Simulation summary

Within HSE06+BSE, KLa$_2$NbO$_6$ [C2/m, no. 12] (+2% biaxial strain in the (001) plane) (remark: doubtful) is found to have a ground-state direct-exciton binding energy of 0.900 eV, an energy of the first bright exciton of 4.504 eV and a refractive index at 589 nm including excitonic effects of 2.070.
Within HSE06+BSE, SrPbF$_6$ (strontium hexafluoroplumbate(IV)) [R$\bar{3}$, no. 148] is found to have a ground-state direct-exciton binding energy of 3.292 eV, an energy of the first bright exciton of 3.408 eV and a refractive index at 589 nm including excitonic effects of 1.550.
BaTiF$_6$ (barium fluorotitanate) [Fm$\bar{3}$m, no. 225] was studied in HSE06+BSE, where its ground-state direct-exciton binding energy equals 3.976 eV, its energy of the first bright exciton equals 4.459 eV and its refractive index at 589 nm including excitonic effects equals 1.512.
Within HSE06+BSE, LiLuSi$_2$O$_6$ [R$\bar{3}$, no. 148] (remark: doubtful) is found to have a ground-state direct-exciton binding energy of 1.538 eV, an energy of the first bright exciton of 5.275 eV and a refractive index at 589 nm including excitonic effects of 1.869.
Within G0W0+BSE, Be$_3$CdZn$_2$S$_6$ [P3m1, no. 156] is found to have a ground-state direct-exciton binding energy of 0.338 eV, an energy of the first bright exciton of 3.143 eV and a refractive index at 589 nm including excitonic effects of 2.376.
Within HSE06+BSE, LuC$_3$O$_6$H$_3$ [R3m, no. 160] (remark: doubtful) is found to have a ground-state direct-exciton binding energy of 1.968 eV, an energy of the first bright exciton of 5.186 eV and a refractive index at 589 nm including excitonic effects of 1.813.
Within G0W0+BSE, Na$_3$H$_2$F [I4/mmm, no. 139] is found to have a ground-state direct-exciton binding energy of 1.272 eV, an energy of the first bright exciton of 6.852 eV and a refractive index at 589 nm including excitonic effects of 1.625.
Measurements on unstrained BaF2 (Fm-3m) find a refractive index of 1.46 (infrared window material). frankdicksonite (barium difluoride) (+1.6% biaxial strain in the (110) plane) was studied in G0W0+BSE, where its ground-state direct-exciton binding energy equals 1.269 eV, its energy of the first bright exciton equals 8.565 eV and its refractive index at 589 nm including excitonic effects equals 1.571.
When ZrO2 (tetragonal, P42/nmc) is measured, the refractive index is 2.05 (film, visible region, approximate). Within G0W0+BSE, ZrO2 [P42/nmc] is found to have a ground-state direct-exciton binding energy of 0.370 eV, an energy of the first bright exciton of 5.410 eV and a refractive index at 589 nm including excitonic effects of 2.344.
Na2SrSnBr6 [R3] was studied in HSE06+BSE, where its ground-state direct-exciton binding energy equals 0.702 eV, its energy of the first bright exciton equals 3.553 eV and its refractive index at 589 nm including excitonic effects equals 2.200.
Within HSE06+BSE, KC$_2$O$_2$ [C2/m, no. 12] is found to have a ground-state direct-exciton binding energy of 3.100 eV.
Measurements on NaF (Fm-3m) find an exciton binding energy of 800 meV (Frenkel exciton) and a refractive index of 1.34. Within HSE06+BSE, NaF [I4/mmm] is found to have a ground-state direct-exciton binding energy of 2.302 eV, an energy of the first bright exciton of 5.073 eV and a refractive index at 589 nm including excitonic effects of 1.336.
ZnZrF6 [R-3] (+1.6% uniaxial strain along [0001], other dimensions held) was studied in HSE06+BSE, where its ground-state direct-exciton binding energy equals 2.713 eV, its energy of the first bright exciton equals 6.563 eV and its refractive index at 589 nm including excitonic effects equals 1.529.
Within G0W0+BSE, Li$_3$AgCl$_4$ [R3m, no. 160] (+2% biaxial strain in the (0001) plane) is found to have a ground-state direct-exciton binding energy of 1.160 eV, an energy of the first bright exciton of 4.377 eV and a refractive index at 589 nm including excitonic effects of 1.668.
Within HSE06+BSE, ScZrTaO6 [P42nm] is found to have a ground-state direct-exciton binding energy of 0.459 eV and a refractive index at 589 nm including excitonic effects of 2.284.
Within HSE06+BSE, H3F2 [P1] is found to have a ground-state direct-exciton binding energy of 3.507 eV, an energy of the first bright exciton of 7.570 eV and a refractive index at 589 nm including excitonic effects of 1.318.
monoclinic wolframite scandium orthoniobate was studied in HSE06+BSE, where its ground-state direct-exciton binding energy equals 0.644 eV, its energy of the first bright exciton equals 4.650 eV and its refractive index at 589 nm including excitonic effects equals 2.341.
Within G0W0+BSE, AlTaO4 [I41md] is found to have a ground-state direct-exciton binding energy of 0.521 eV and a refractive index at 589 nm including excitonic effects of 2.130.
Within G0W0+BSE, BaMg$_2$O$_3$ [Immm, no. 71] (at 4 GPa) is found to have a ground-state direct-exciton binding energy of 0.557 eV and a refractive index at 589 nm including excitonic effects of 1.977.
AsNO [Cc, no. 9] (on the lattice of PNO) was studied in HSE06+BSE, where its ground-state direct-exciton binding energy equals 0.712 eV, its energy of the first bright exciton equals 4.621 eV and its refractive index at 589 nm including excitonic effects equals 2.095.
TiP2O6F2 [P-3m1] was studied in HSE06+BSE, where its ground-state direct-exciton binding energy equals 1.396 eV, its energy of the first bright exciton equals 3.294 eV and its refractive index at 589 nm including excitonic effects equals 1.849.
Within HSE06+BSE, RbScO$_2$ [P6$_3$/mmc, no. 194] is found to have a ground-state direct-exciton binding energy of 0.611 eV and a refractive index at 589 nm including excitonic effects of 2.081.
Within HSE06+BSE, PbB$_2$S$_3$F$_2$ [P31m, no. 157] is found to have a ground-state direct-exciton binding energy of 0.539 eV, an energy of the first bright exciton of 4.103 eV and a refractive index at 589 nm including excitonic effects of 2.471.
Within HSE06+BSE, YFCl$_2$ [P6$_3$/mmc, no. 194] is found to have a ground-state direct-exciton binding energy of 1.014 eV, an energy of the first bright exciton of 5.136 eV and a refractive index at 589 nm including excitonic effects of 1.863.
Sr2AlNbO6 [I4/m] (+2.4% uniaxial strain along [110]) was studied in HSE06+BSE, where its ground-state direct-exciton binding energy equals 0.655 eV and its refractive index at 589 nm including excitonic effects equals 2.192.
Within HSE06+BSE, SrO4Br2 [Ccce] is found to have a ground-state direct-exciton binding energy of 2.157 eV.
RbKS [F$\bar{4}$3m, no. 216] was studied in HSE06+BSE, where its ground-state direct-exciton binding energy equals 0.695 eV, its energy of the first bright exciton equals 2.781 eV and its refractive index at 589 nm including excitonic effects equals 2.194.
Within HSE06+BSE, Li$_6$SbO$_5$I [F$\bar{4}$3m, no. 216] is found to have a ground-state direct-exciton binding energy of 0.665 eV, an energy of the first bright exciton of 3.190 eV and a refractive index at 589 nm including excitonic effects of 2.003.
InTaO$_4$ (indium orthotantalate) [Cmmm, no. 65] (+1.5% shear strain between [010] and [100]) was studied in HSE06+BSE, where its ground-state direct-exciton binding energy equals 0.608 eV and its refractive index at 589 nm including excitonic effects equals 2.206.
BaBO3 [P1] was studied in HSE06+BSE, where its ground-state direct-exciton binding energy equals 3.278 eV.
BSe [R-3m] was studied in G0W0+BSE, where its ground-state direct-exciton binding energy equals 0.255 eV, its energy of the first bright exciton equals 4.013 eV and its refractive index at 589 nm including excitonic effects equals 2.749.
Within HSE06+BSE, ordered Si$_{0.25}$Ge$_{0.75}$O$_2$ [P$\bar{4}$, no. 81] is found to have a ground-state direct-exciton binding energy of 1.337 eV, an energy of the first bright exciton of 4.840 eV and a refractive index at 589 nm including excitonic effects of 1.685.